Calculated properties

surface-hydroxylated (0001) α-Al₂O₃ (areal density of bridging OH = 15.3 nm⁻²), surface O atom (bonded to H and 2 Al, and to W of the adsorbate; donating 2 H bonds to O; 0.2 Å above the adsorbate-free surface's top heavy atom) beside the adsorbed product of the step W(CO)6 → W(CO)5* + CO, surface coverage 0.73 nm⁻² by r2SCAN on r2SCAN+rVV10 geometries (remark: the product may have lower forms) => Bader effective charge of oxygen in the ground state -1.47 e, Bader charge on O in the core-hole state, including the charge of the hole -0.93 e
monoclinic HfO₂ (P2₁/c), Wᵢ, total magnetization (μB): 0 for q = +2, 1 for q = +1 by HISS + one-dimensional multiphonon theory with HSE06 coupling (remark: depends on where the coupling is taken; such values missed their lab check badly, and real capture can be far faster) => direct non-radiative multiphonon capture cross-section for electrons at room temperature, defect initially in charge state +2 8.7e-15 cm²
α-cristobalite SiO₂(101) slab with 4.9 single Si–OH groups per square nanometer of surface, reaction O-H* + O-AlMe(OiPr)* → (O)2Al(OiPr)* + CH4 (later ligand exchange; following O-H* + AlMe2(OiPr) → O-AlMe(OiPr)* + CH4; the grafted Al is bonded to one O and one OH of the surface), 1.63 nm² surface cell by transition-state theory on RPBE//r2SCAN+rVV10 (remark: r2SCAN+rVV10 missed its lab check on barriers) => barrier-crossing rate constant at 100 °C expressed as log10(k/s⁻¹) 3.3, barrier-crossing rate constant at 200 °C expressed as log10(k/s⁻¹) 5.2, barrier-crossing rate constant at 300 °C expressed as log10(k/s⁻¹) 6.5, barrier-crossing rate constant at 400 °C expressed as log10(k/s⁻¹) 7.4
AlN(0001) surface precovered with 3/4 ML NH₂ and 1/4 ML NH₃ atop Al, with 6.0 HCl per nm² then adsorbed, surface unit cell of 1.00 nm² by r2SCAN+rVV10 (remark: the polar slab has an unscreened field) => mean net atomic charge (Bader) before modification, surface N that gains 1 added H neighbours -1.52 e, mean net atomic charge (Bader) after modification, surface N with 1 added H neighbors -1.44 e